DFT results

At the DFT-PBEsol level, MnAu2Al (P63/mmc) shows a density of states within about 0.4 eV of the Fermi level of 0.364 states/eV per atom, a spin polarisation near the Fermi level of -25.80 % and a largest spin moment on one atom of 4.078 μB.